Relaxed structures from a DFT study of Hf on In's site in InAl3P4 (P-43m)

They can include metastable forms and reference structures, such as a clean host or a free molecule. Learned potentials proposed many of the starting structures, and made any amorphous part.

A periodic cell (Al18HfIn5P24, charge -1), relaxed in HSE06 with forces of up to 0.10 eV/Å left:
48
Lattice="-5.5794 -5.5794 5.5794 -5.5794 5.5794 5.5794 -5.5794 0 -11.1589" pbc="T T T"
P -7.087 -1.487 -9.649
P -9.703 -1.454 -7.029
P -7.057 1.448 -7.032
Al -8.398 -2.862 -5.597
In -5.595 -0.003 -5.583
Al -8.368 2.801 -5.585
P -9.729 -4.257 -4.193
P -7.074 -1.477 -4.158
P -9.694 1.438 -4.143
Al -11.169 -2.883 -2.857
Al -5.607 -2.797 -2.819
Al -2.804 -0.061 -2.813
Al -13.943 0.003 -2.766
Al -8.365 -0.007 -2.796
Al -11.129 2.754 -2.786
P -7.036 -4.122 -1.452
P -9.723 -1.491 -1.512
P -4.153 -1.479 -1.471
P -12.593 1.437 -1.455
P -7.028 1.454 -1.471
P -9.703 4.129 -1.467
P -15.296 -1.361 -1.376
Al -8.384 -2.78 -0.021
In -11.123 -0.015 -0.021
In -5.576 -0.002 -0.004
Hf -0.232 0.002 -0.03
Al -8.372 2.781 -0.02
P -9.698 -4.136 1.443
P -12.592 -1.453 1.439
P -7.033 -1.469 1.438
P -7.042 4.104 1.438
P -9.696 1.45 1.456
P -4.16 1.483 1.473
Al -11.148 -2.789 2.772
Al -5.548 -2.783 2.778
Al -13.92 -0.003 2.779
Al -8.362 -0.023 2.784
Al -2.817 0.039 2.789
Al -5.579 2.861 2.858
P -7.108 -4.077 4.044
P -9.699 -1.469 4.126
P -7.047 1.458 4.112
Al -8.367 -2.791 5.609
In -11.162 -0.018 5.567
In -5.602 -0.007 5.568
Al -8.37 2.785 5.555
P -7.044 -1.461 7.039
P -9.698 1.437 7.028

A periodic cell (Al18HfIn5P24, charge -1, net moment 2 μB), relaxed in HSE06:
48
Lattice="-5.5794 -5.5794 5.5794 -5.5794 5.5794 5.5794 -5.5794 0 -11.1589" pbc="T T T"
P -7.025 1.436 -7.048
Al -8.39 -2.805 -5.594
In -5.568 -0.002 -5.587
Al -8.374 2.754 -5.597
P -9.713 -4.132 -4.142
P -7.039 -1.45 -4.145
P -9.706 1.433 -4.128
Al -11.176 -2.812 -2.823
Al -5.594 -2.782 -2.806
Al -8.373 -0.01 -2.794
Al -2.799 -0.008 -2.791
Al -11.167 2.749 -2.79
P -7.054 -4.115 -1.466
P -9.722 -1.46 -1.469
P -4.134 -1.47 -1.46
P -7.038 1.457 -1.467
P -9.709 4.113 -1.473
P -12.631 1.438 -1.45
Al -8.378 -2.769 -0.009
In -11.166 -0.008 -0.009
In -5.585 -0.003 -0.015
Hf -0.033 -0.011 0.003
Al -8.378 2.79 -0.01
P -9.701 -4.116 1.449
P -12.627 -1.466 1.438
P -7.03 -1.455 1.448
P -4.135 1.448 1.446
P -9.718 1.455 1.444
P -7.047 4.118 1.452
Al -11.165 -2.78 2.78
Al -5.581 -2.81 2.799
Al -13.956 -0.004 2.772
Al -8.384 -0.011 2.772
Al -2.767 0.013 2.75
Al -5.589 2.769 2.789
P -7.049 -4.122 4.12
P -9.716 -1.452 4.121
P -4.117 -1.447 4.099
P -7.052 1.43 4.113
P -4.144 4.102 4.136
Al -8.375 -2.803 5.576
In -11.185 -0.004 5.563
In -5.586 -0.016 5.568
Al -8.387 2.751 5.575
P -7.064 -1.446 7.034
P -9.728 1.432 7.032
P -7.045 4.081 7.025
Al -8.41 0.005 8.392

A periodic cell (Al18HfIn5P24, charge +1), relaxed in DD-RSH-CAM:
48
Lattice="-5.5794 -5.5794 5.5794 -5.5794 5.5794 5.5794 -5.5794 0 -11.1589" pbc="T T T"
P -7.039 1.462 -7.027
Al -8.349 -2.772 -5.606
In -5.577 0 -5.572
Al -8.358 2.787 -5.552
P -9.713 -4.127 -4.137
P -7.039 -1.462 -4.124
P -9.699 1.449 -4.126
Al -11.181 -2.772 -2.775
Al -8.365 -0.004 -2.79
Al -2.802 -0.019 -2.806
Al -11.125 2.784 -2.783
Al -5.58 2.781 -2.788
P -7.039 -4.123 -1.467
P -9.694 -1.466 -1.465
P -4.13 -1.456 -1.465
P -12.605 1.464 -1.467
P -7.037 1.451 -1.459
P -9.697 4.128 -1.451
Al -8.367 -2.799 -0.003
In -11.144 0 -0.009
In -5.586 -0.004 -0.001
Al -8.368 2.782 -0.003
P -7.038 4.129 1.443
P -9.696 -4.12 1.461
P -12.602 -1.451 1.454
P -7.041 -1.464 1.457
P -9.697 1.453 1.456
P -4.133 1.465 1.459
Al -5.556 -2.771 2.769
Al -13.933 -0.019 2.798
Al -8.37 -0.005 2.785
Al -2.799 0.03 2.797
Al -11.159 2.782 2.779
Al -5.609 2.788 2.776
P -7.022 -4.128 4.132
P -9.696 -1.466 4.116
P -4.113 -1.447 4.113
P -7.037 1.452 4.117
P -4.143 4.143 4.142
Al -8.379 2.784 5.548
Hf -5.582 -5.564 5.582
Al -8.385 -2.771 5.601
In -11.155 -0.002 5.563
In -5.578 0.005 5.573
P -7.04 -1.444 7.04
P -9.699 1.462 7.024
P -7.019 4.137 7.017
Al -8.358 0.029 8.355

A periodic cell (Al18HfIn5P24, net moment 1 μB), relaxed in DD-RSH-CAM:
48
Lattice="-5.5794 -5.5794 5.5794 -5.5794 5.5794 5.5794 -5.5794 0 -11.1589" pbc="T T T"
P -7.013 1.446 -7.045
P -9.706 4.098 -7.024
Al -8.344 -2.761 -5.591
In -5.552 0.002 -5.586
Al -8.351 2.766 -5.584
P -9.696 -4.096 -4.146
P -7.018 -1.438 -4.128
P -9.693 1.446 -4.124
Al -11.158 -2.773 -2.79
Al -5.579 -2.787 -2.798
Al -8.361 0.002 -2.79
Al -2.785 -0.001 -2.783
Al -11.149 2.777 -2.789
P -7.046 -4.116 -1.471
P -4.118 -1.466 -1.462
P -9.697 -1.449 -1.457
P -12.614 1.455 -1.457
P -7.032 1.461 -1.459
P -9.689 4.121 -1.47
Al -8.367 -2.786 -0.005
In -11.158 -0.001 -0.001
In -5.573 -0.001 -0.012
Al -8.367 2.791 -0.004
P -7.037 -1.447 1.445
P -4.123 1.456 1.449
P -9.689 -4.116 1.461
P -12.614 -1.462 1.452
P -9.702 1.46 1.452
P -7.043 4.123 1.459
Al -11.158 -2.787 2.788
Al -5.578 -2.772 2.78
Al -13.95 0 2.772
Al -8.373 0.001 2.782
Al -2.778 0.008 2.777
Al -5.588 2.778 2.781
P -7.042 -4.095 4.135
P -9.716 -1.441 4.117
P -4.11 -1.444 4.108
P -7.043 1.447 4.117
Hf -5.58 -5.572 5.575
Al -8.391 -2.76 5.584
In -11.18 0.002 5.573
In -5.577 0.001 5.573
Al -8.384 2.766 5.579
P -7.044 -1.441 7.041
P -9.723 1.445 7.039
P -7.03 4.1 7.019
Al -8.379 0.008 8.374

A periodic cell (Al18HfIn5P24, charge -3), relaxed in DD-RSH-CAM:
48
Lattice="-5.5794 -5.5794 5.5794 -5.5794 5.5794 5.5794 -5.5794 0 -11.1589" pbc="T T T"
Hf -5.732 -0.016 -11
P -9.658 -1.44 -7.079
P -7.063 1.496 -7.024
Al -8.366 -2.804 -5.618
In -5.589 0.028 -5.595
Al -8.411 2.873 -5.592
P -9.663 -4.15 -4.15
P -9.682 1.451 -4.15
P -7.044 -1.451 -4.141
Al -11.171 -2.846 -2.847
Al -5.598 -2.787 -2.797
Al -13.945 -0.018 -2.781
Al -8.372 0.005 -2.803
Al -2.777 -0.006 -2.796
Al -11.108 2.762 -2.797
P -7.052 -4.108 -1.453
P -9.709 -1.474 -1.488
P -4.132 -1.455 -1.466
P -12.594 1.44 -1.466
P -7.034 1.467 -1.458
P -9.694 4.124 -1.451
Al -8.369 -2.765 -0.001
In -11.137 -0.011 -0.01
In -5.567 0.022 0.012
Al -8.366 2.783 0.005
P -7.043 4.136 1.443
P -9.705 -4.108 1.455
P -12.6 -1.452 1.462
P -7.022 -1.453 1.461
P -9.706 1.465 1.466
P -4.144 1.506 1.478
Al -2.751 0.072 2.736
Al -11.146 -2.775 2.791
Al -5.538 -2.806 2.784
Al -13.945 -0.011 2.768
Al -8.356 0.007 2.791
Al -5.583 2.871 2.834
P -6.999 -4.159 4.078
P -9.671 -1.469 4.132
P -7.021 1.453 4.114
Al -8.377 2.759 5.537
Al -8.311 -2.85 5.579
In -11.154 0.002 5.554
In -5.564 -0.041 5.563
P -7.038 -1.471 7.032
P -9.69 1.43 7.026
P -7.115 4.024 7.108
P -9.76 -1.317 9.755

A periodic cell (Al18HfIn5P24, charge -2, net moment 3 μB), relaxed in DD-RSH-CAM:
48
Lattice="-5.5794 -5.5794 5.5794 -5.5794 5.5794 5.5794 -5.5794 0 -11.1589" pbc="T T T"
P -7.043 1.438 -7.049
Al -8.384 -2.81 -5.596
In -5.573 0.001 -5.592
Al -8.377 2.785 -5.598
P -9.708 -4.133 -4.136
P -7.048 -1.453 -4.143
P -9.709 1.447 -4.139
Al -11.171 -2.812 -2.813
Al -5.606 -2.794 -2.802
Al -8.382 -0.001 -2.805
Al -2.783 -0.017 -2.774
Al -11.164 2.791 -2.811
P -7.068 -4.124 -1.471
P -9.712 -1.462 -1.471
P -4.138 -1.478 -1.472
P -12.617 1.445 -1.47
P -7.041 1.455 -1.468
P -9.702 4.109 -1.468
Al -8.378 -2.782 -0.003
In -11.171 -0.012 -0.011
In -5.579 -0.006 -0.01
Al -8.38 2.776 -0.007
P -9.697 -4.127 1.456
P -12.621 -1.472 1.453
P -7.036 -1.457 1.452
P -9.719 1.454 1.453
P -4.141 1.453 1.457
P -7.058 4.11 1.451
Al -11.157 -2.792 2.782
Al -5.582 -2.815 2.794
Al -13.978 -0.015 2.758
Al -8.375 -0.002 2.785
Al -2.782 -0.007 2.756
Al -5.597 2.792 2.8
P -7.054 -4.127 4.114
P -9.714 -1.452 4.122
P -4.115 -1.463 4.098
P -7.055 1.446 4.126
P -4.129 4.113 4.117
Al -8.377 -2.805 5.575
In -11.189 -0.001 5.569
In -5.587 -0.033 5.567
Al -8.383 2.785 5.585
Hf -5.596 5.568 5.568
P -7.06 -1.461 7.038
P -9.718 1.431 7.03
P -7.047 4.11 7.024
Al -8.395 -0.009 8.384

A periodic cell (Al18HfIn5P24, charge -1), relaxed in DD-RSH-CAM:
48
Lattice="-5.5794 -5.5794 5.5794 -5.5794 5.5794 5.5794 -5.5794 0 -11.1589" pbc="T T T"
P -7.057 1.454 -7.032
Al -8.394 -2.857 -5.596
In -5.597 -0.008 -5.587
Al -8.367 2.802 -5.582
P -9.728 -4.251 -4.192
P -7.067 -1.481 -4.15
P -9.694 1.447 -4.138
Al -11.168 -2.879 -2.853
Al -2.807 -0.057 -2.818
Al -13.937 0 -2.771
Al -8.368 -0.01 -2.8
Al -11.131 2.76 -2.784
P -7.035 -4.126 -1.456
P -9.715 -1.495 -1.507
P -4.152 -1.472 -1.471
P -12.599 1.442 -1.46
P -7.038 1.452 -1.473
P -9.695 4.124 -1.467
P -15.292 -1.365 -1.384
Al -8.38 -2.787 -0.02
In -11.129 -0.019 -0.025
In -5.578 0.005 -0.002
Hf -0.227 -0.002 -0.029
Al -8.369 2.78 -0.015
P -9.706 -4.136 1.439
P -12.591 -1.458 1.446
P -7.041 -1.461 1.435
P -7.042 4.11 1.439
P -1.516 -1.488 1.51
P -9.699 1.446 1.451
P -4.15 1.482 1.479
Al -11.149 -2.793 2.778
Al -5.558 -2.783 2.769
Al -13.921 -0.004 2.778
Al -8.362 -0.017 2.786
Al -2.816 0.036 2.798
Al -11.181 2.78 2.765
Al -5.582 2.858 2.852
P -7.11 -4.077 4.046
P -9.699 -1.465 4.121
P -4.128 -1.467 4.123
P -7.043 1.461 4.117
Al -8.371 -2.789 5.607
In -11.159 -0.015 5.569
In -5.596 -0.007 5.568
Al -8.377 2.784 5.553
P -7.04 -1.467 7.035
P -9.694 1.439 7.037

A periodic cell (Al18HfIn5P24, charge -1, net moment 2 μB), relaxed in DD-RSH-CAM:
48
Lattice="-5.5794 -5.5794 5.5794 -5.5794 5.5794 5.5794 -5.5794 0 -11.1589" pbc="T T T"
P -7.024 1.428 -7.051
Al -8.379 -2.81 -5.594
In -5.565 -0.005 -5.588
Al -8.376 2.754 -5.603
P -9.715 -4.126 -4.141
P -7.039 -1.452 -4.145
P -9.696 1.423 -4.127
Al -11.172 -2.809 -2.817
Al -5.591 -2.781 -2.808
Al -8.363 -0.011 -2.787
Al -2.794 -0.008 -2.789
Al -11.157 2.741 -2.795
P -7.06 -4.11 -1.478
P -9.721 -1.458 -1.47
P -4.118 -1.48 -1.461
P -12.628 1.431 -1.46
P -7.033 1.467 -1.467
P -9.71 4.106 -1.479
Al -8.379 -2.771 -0.014
In -11.162 -0.009 -0.004
In -5.583 -0.009 -0.023
Hf -0.039 -0.007 0.013
Al -8.377 2.792 -0.009
P -12.636 -1.47 1.435
P -7.032 -1.456 1.445
P -4.133 1.447 1.431
P -9.708 1.46 1.449
P -9.699 -4.11 1.454
P -7.049 4.111 1.464
Al -11.166 -2.772 2.774
Al -5.586 -2.797 2.799
Al -13.961 -0.006 2.768
Al -8.38 -0.012 2.774
Al -2.779 0.012 2.751
Al -5.58 2.769 2.787
P -7.052 -4.111 4.12
P -4.114 -1.45 4.102
P -9.722 -1.446 4.123
P -7.053 1.438 4.111
P -4.153 4.1 4.139
Al -8.376 -2.782 5.577
In -11.201 -0.004 5.564
In -5.588 -0.013 5.568
Al -8.389 2.742 5.586
P -7.061 -1.442 7.042
P -9.746 1.429 7.037
P -7.05 4.076 7.037
Al -8.417 -0.002 8.388
